Calculated properties

According to r2SCAN+U, Mn₂Ba₃O₅ (I2₁3) has a calculated density of 4.79 g/cc. According to r2SCAN+U, FeRb₂Cl₅ (P4/mmm) has a calculated density of 2.73 g/cc. According to DFT-HSE06, YBS₃ (Pna2₁) has a volume per atom of 19.2 A^3/atom. According to PBEsol+DMFT at 600 K, paramagnetic, MnNiMg₄Li₂O₈ (C2/m) (double counting: following, kelvin: 600) has a DMFT-calculated electronic gap of the paramagnet of 2.2 eV, a max. long-lived local moment mz (DMFT, PM phase) of 3.0 μ_B and a max. local √⟨m_z²⟩ (DMFT) of 3.23 μ_B.